DFT results

Crystal; System; Method; Remark; Shift of the top interface's electron barrier from the unmodified interface's [eV]
zero-bias junction of w-Al0.67Sc0.33N(0001) with Ti-terminated TiN(111) on both sides; 8 cation planes thick, ordered alloy with zigzag chains of the rarer cation, rock-salt TiN strained to fit the film, abrupt single-domain model, with Pt in place of the metal of the electrode's first plane at its top interface, polarized away from the top interface; LDA on r2SCAN+rVV10 geometries; "not checked against measurements; the electrode is strained by up to 5.6%; an electrode reconstructed"; 0.85